PW91 gives AlCo2Fe (No. 123) (remark: doubtful: it includes the strain energy of another functional's geometry) a formation energy referenced to the Pm-3m phases of CoFe and CoAl of 3.560 meV/atom.